Computed values

Crystal & Case & Method & Local spin population from Voronoi analysis [electrons] & Atomic p spin population ρ_p (PAW sphere) [electrons] & Integrated d spin density inside the atomic PAW sphere [electrons] \\
\hline
monoclinic HfO2 & vacancy-vacancy pair (Va_O–Va_O), charge -1, spin 1/2, on the O site with 4 Hf at a mean 2.20 Å and the O site with 4 Hf at a mean 2.20 Å, about Ci symmetry, nucleus: Hf with 6 O at 2.05 to 2.26 Å, 3.42 Å from the atom with the most spin, mean of 2 alike & HSE06 & 0.018 & 0.001 & 0.009 \\